{"formula": "tetragonal BiSeO", "sg": "I4/mmm, no. 139", "case": "P_Se, 1 in 10", "xc": "r²SCAN", "cell parameter a [Å]": 3.985, "cell parameter along the c axis [Å]": 15.56, "mean shortest interatomic distance from the doping site [Å]": 2.208, "relative change in volume per atom [%]": -0.385}
{"formula": "V2AuS4", "sg": "Imm2", "case": "(110) surface, 9.2 Å film", "xc": "HSE", "computed bandgap [eV]": 0.00}
{"formula": "CaRbSb", "case": "(100)-oriented film, about 11 Å thick, with Sr for the outermost Ca", "xc": "r²SCAN", "computed bandgap [eV]": 1.15}
{"formula": "InAlBSb3", "sg": "Imm2", "xc": "GGA-PBEsol", "lowest ω_opt(Γ) (< 0 if imaginary) [cm⁻¹]": 36.80}
{"formula": "rhombohedral NbCrCN", "sg": "R3m, no. 160", "xc": "PET-OMat-S (machine-learned potential)", "lowest ω_opt(Γ) (< 0 if imaginary) [cm⁻¹]": 165.2}
{"formula": "WNbS3Se", "case": "free-standing 2D crystal", "xc": "rev-vdW-DF2", "density of states within about 0.4 eV of the Fermi energy [states/eV per atom]": 0.430}
{"formula": "orthorhombic Pt3Pd3FeCr", "sg": "Amm2, no. 38", "xc": "GGA-PBEsol", "magnetization M [μ_B/atom]": 0.89}
{"formula": "orthorhombic GaAg2Ca", "sg": "Pnma, no. 62", "case": "(100) surface, 11.6 Å film", "xc": "r²SCAN", "computed bandgap [eV]": 0.00}